{"compound": "O vacancy with two H inside, in amorphous GaZnO (cation ratio Ga:Zn = 1:5)", "system": "mean over sites", "method": "HISS", "remark": "a learned potential made the glass; not checked against measurements", "ΔE‡ of the lowest-barrier H hop among metals, defect charge 0 [eV]": 0.88, "metal-to-oxygen transfer barrier for one of two metal-bound H (lowest single hop, giving M–H and OH, charge state 0) [eV]": 2.02, "H2 formation barrier from two metal-bound H (lowest single hop, charge state 0) [eV]": 2.42}
{"compound": "an interstitial H2 molecule in amorphous In-Ga-Zn oxide (In:Ga:Zn = 5:1:3)", "system": "mean over sites beside voids", "method": "HSE06 (relaxed in HSE06)", "remark": "a learned potential made the glass; not checked against measurements", "barrier height of the easiest single hop of H2 to a new site, charge state 0 [eV]": 1.06}